Calculated properties

TaHS (P-3m1) | r2SCAN | cell volume per atom: 14 Å³ per atom